Simulation summary

Compound, Space group, System, Theory, Remark, Result
"atomic N adsorbed on Si(100)-(2×1), with one OH and one H on each dimer, and every OH on the same side of the row", -, coverage 0.85 per nm², RPBE-D3//r²SCAN+rVV10, "not checked against measurements; the gap nearly closes, so it's sensitive to the cell and method; a bond of the surface opens", adsorbate binding energy E_b (more negative = stronger binding) -4.92 eV; ΔE_ads relative to ½ N₂(g) 0.13 eV
dissociative electron attachment to gas-phase CH₂CHO forming CH₂⁻ and HCO, -, parent molecule: vinoxy radical, PBE0-D3(BJ)//ωB97X-D3(BJ), not checked against measurements, thermodynamic threshold energy at 0 K 3.75 eV
a-SiO₂ slab with 4.1 surface OH per nm², -, "reaction MoF6 → MoF5* + F* at a full inhibitor layer of (dimethylamino)trimethylsilane (bound by SiMe3(NMe2) + H* → SiC3H9* + C2H7N; 2.8 per nm²), 1.45 nm² supercell", optB88-vdW//r²SCAN+rVV10, not checked against measurements; one patch of a glass that a learned potential made; the slab has a lower form, "ΔE, separated reactants → adsorbed products 0.24 eV"
"polar orthorhombic (Pca21) ZrO2 with Ge on 6.25% of the cation sites, with the dopants filling adjacent cation planes in turn, normal to the polar phase's c axis", -, "stress-free, Zr30Ge2O64 cell, single domain, axis 1 the long one and 3 along the polarization as counted from fluorite", r²SCAN+rVV10, not checked against measurements, "d33,f (clamped film, along c) -5.15 pm/V"
tetragonal TiAlN₂, "I4₁/amd, #141", "O at an interstitial site (Oᵢ), O on the N site with the host atom pushed off it, p(O₂) = 1 bar, assuming no compound formation", r2SCAN meta-GGA, not checked against measurements, log₁₀ solubility of O (O/host atomic ratio) at 100 °C -12.2; log₁₀ solubility of O (O/host atomic ratio) at 400 °C -8.9; log₁₀ solubility of O (O/host atomic ratio) at 800 °C -7.3
decomposition of adsorbed SiCl₃OC(CH₃)(CHC(CH₃)(O)) to adsorbed SiCl₂OC(CH₃)(CHC(CH₃)(O)) and an adsorbed chlorine atom on the silicon-terminated (011) surface of PtSi (indexed with b < a < c), -, -, harmonic transition-state theory on optB88-vdW//rev-vdW-DF2, the same calculation in rev-vdW-DF2 missed its lab check on barriers, "300 °C reverse rate constant per site at unit coverages, log10(k/s⁻¹) -5.9; log10 of the probability of reaction per surface impingement from the gas at 300 °C 0.0"
gas-phase dissociation CrO2Me2 → Cr(O)Me2 + O, -, -, CCSD(T)//ωB97X-D3(BJ), not checked against measurements; some of this molecule's thresholds have a large triples correction, BDE at 0 K 5.57 eV
"hexafluoroacetylacetone (enol) adsorbed on Ge(100)-(2×1), with one Cl on each dimer atom", -, 0.78 intact molecules per nm², r²SCAN+rVV10, -, "slab deformation energy 0.00 eV; deformation energy of the adsorbate 0.00 eV; ΔE_int of the deformed adsorbate and slab -0.41 eV; E_ads,nl (nonlocal dispersion part of the adsorption energy) -0.30 eV"
aqueous reaction HF + H10N6OSi4 (SMILES O[Si]12N[SiH]3N[SiH](N[SiH](N3)N1)N2) → H11FN6OSi4 (SMILES N[SiH]1N[SiH]2N[SiH](N1)N[Si](O)(F)N2), -, "1 M undissociated species in pure water, implicit solvent only", DLPNO-CCSD(T)/CBS//B3LYP-D4 plus ωB97M-V/SMD solvation, checked against only a few measurements; the continuum hydrates HF too weakly, G(products) − G(reactants) at 25 °C -124.2 kJ/mol
AbC BaC structure of the antiparallel (AP) bilayer with HfSe₂ above ZrSe₂, -, "stacking order: bottom → top, anions: uppercase, in-plane lattices: strained to match", DFT-LDA, "not checked against measurements; rough, as the gap is nearly or fully closed", energy referenced to the AbC AcB stacking order 4.14 meV per unit cell; vertical distance between the nearest atomic planes of adjacent layers 2.961 angstrom; potential step (top vacuum minus bottom vacuum) -74.5 mV; interlayer shear frequency ω_S in the rigid-layer model 12.1 cm⁻¹; LB mode frequency (rigid-layer approximation) 31.7 cm⁻¹
isolated neutral B–Kr atom pair, -, "lowest electronic state found, relative to the separated-atom limit", scalar-relativistic r²SCAN, not checked against measurements, two-body interaction energy at 0.9 Å separation 68.55 eV; two-body interaction energy at 1 Å separation 44.69 eV; two-body interaction energy at 1.1 Å separation 29.06 eV; two-body interaction energy at 1.2 Å separation 18.97 eV; two-body interaction energy at 1.3 Å separation 12.51 eV; two-body interaction energy at 1.4 Å separation 8.365 eV
interstitial O in amorphous In-Zn-O with an In/Zn atomic ratio of 1/2, -, "at a site where it rests at charge 0 as a peroxide ion, with O bonded to Zn at 2.05 Å, Zn at 2.05 Å, Zn at 2.09 Å, and O bonded to Zn at 2.04 Å, In at 2.19 Å, Fermi level at the conduction band minimum, against ½O2", HISS, "a learned potential made the glass; not checked against measurements, and a related check on crystals missed; one site in one model", charged-state formation energy (q = 0) 0.74 eV; charged-state formation energy (q = -2) -1.22 eV
an isolated pair of neutral O and Cl atoms, -, "lowest electronic state found, positive if the Cl end is positive", scalar-relativistic r²SCAN, -, μ at 0.35 Å separation 1.14 D; μ at 0.4 Å separation 0.77 D; μ at 0.45 Å separation -0.24 D; μ at 0.5 Å separation -2.04 D; μ at 0.6 Å separation -2.40 D; μ at 0.7 Å separation -2.67 D
gaseous PtOBr⁻, -, "triplet, anion of: bromooxoplatinum", ωB97X-D3(BJ), -, ZPVE 0.082 eV
amorphous InGaZnO_x (In/Ga/Zn molar ratio 4/1/1), -, hydroxyl's O at interstitial H (charge +1), LAK on r²SCAN geometries, such values missed their lab check; a learned potential made the glass; some sites aren't minima in HSE06; some sites include a lasting rearrangement of the glass, size of the quadrupole coupling C_Q of ¹⁷O (mean over the 5 sites where it's bonded to 3 In) 5.45 MHz
α-aluminum oxide, -, "substitutional Ir impurity at the Al site (Ir(Al)), μ_tot(q = 0) = 0 μB, μ_tot(q = -1) = 1 μB", DD-r²SCAN, such values missed their lab check, vertical emission energy for radiative capture of an electron by the defect in charge state 0 0.92 eV; vertical absorption energy for exciting an electron from the defect at charge -1 to the conduction band 4.78 eV; vertical emission energy for recombination of a valence band hole with the defect in charge state -1 5.37 eV; E_abs for hole photoemission to the valence band from q = 0 (vertical) 9.23 eV